Computed values

At the DFT-PBEsol level, Ca2TiSnO6 (I4/m, tetragonal) shows a formation energy of -2.74 eV per atom.
According to DFT-PBE, CuZr2 (C2/m, monoclinic) (biaxially strained by -1.2% in the (010) plane) has a DOS near EF (about ±0.2 eV) of 0.970 states/eV per atom.
According to DFT-PBEsol, Li3Ag3PAs (P3m1) (+0.5% uniaxial strain along [0001]) has a mean atomic volume of 16.3 Å^3/atom.
According to HSE06@PBE, novgorodovaite (CaCH2O3Cl) (biaxially strained by -2% in the (001) plane) has a computed Eg of 5.14 eV.
According to SevenNet-0 (machine-learned potential), ordered Zr0.25Ti0.75O2 (Pmmm, orthorhombic) has a mean atomic volume of 11.4 Å^3/atom.
At the DFT (r2SCAN) level, lead sesquioxide (P21/c, monoclinic) shows a hole conductivity effective mass (directional harmonic mean) of 2.234 mₑ.
At the DFT-PBEsol level, alumotantite (aluminum tantalate) (biaxially strained by -0.5% in the (001) plane) shows an elastic strain energy of 0.778 meV atom⁻¹ and a mean in-plane stress (negative in compression) of -2.191 GPa.
According to revTPSS, Mo3Sb2 (R-3m, rhombohedral) (at a pressure of 9 GPa) has a mean atomic volume of 18.1 Å^3/atom.
According to MACE-MPA-0 (machine-learned potential), TaCrMoC3 (P3m1, trigonal) (biaxially strained by -1% in the (0001) plane) has a mean atomic volume of 9.9 Å^3/atom.
According to DFT-PBEsol, HfNbO4 (P-4m2) has a mean atomic volume of 10.5 Å^3/atom.
According to HSE06@PBE, SnSi2O6 (C2, monoclinic) has a computed Eg of 5.06 eV.
According to DFT-PBEsol, Ge3Si3N8 (R-3m) has a mean atomic volume of 9.1 Å^3/atom.